- HfO$_{2}$ (space group Pca2$_{1}$), Hf vacancy, net spin 0 μB at charge -2 and 1 μB at charge -3, in a metastable form at charge -3: HSE06 (remark: a lower electronic state was found; one charge is never the lowest (negative U); one vibration describes it poorly; from an extrapolated curve; such barriers missed their lab check, and real ones can be far lower) E$_{b}$,n (classical, CC diagram, q = -2 before capture) 0.05 eV, Marcus barrier height for electron trapping at the defect with charge -2 0.00 eV, nonradiative hole capture barrier in the Marcus approximation, charge state -3 before capture 0.15 eV
- beta-Si$_{3}$N$_{4}$, Re on the Si site, net spin 1 μB at charge +2 and 2 μB at charge +1: HSE06 (remark: such barriers missed their lab check, and real ones can be far lower) ΔE$_{b}$ for hole capture, q = +1 (classical, from potential energy curves along the configuration coordinate) 0.00 eV, nonradiative hole capture barrier in the Marcus approximation, charge state +1 before capture 0.00 eV
- 4H-SiC, O at an interstitial site, net spin 1 μB at charge -1 and 0 μB at charge -2, in a metastable form at charge -1: HSE06 (remark: one charge is never the lowest (negative U); the carrier changes its orbital on the way; such barriers missed their lab check, and real ones can be far lower) E$_{b}$,n (classical, CC diagram, q = -1 before capture) 0.27 eV, Marcus barrier height for electron trapping at the defect with charge -1 0.74 eV, nonradiative hole capture barrier in the Marcus approximation, charge state -2 before capture 0.01 eV